Calculated properties

[PBEsol] LiAgPbSnS2Se2 (#1): bulk elastic modulus = 32 GPa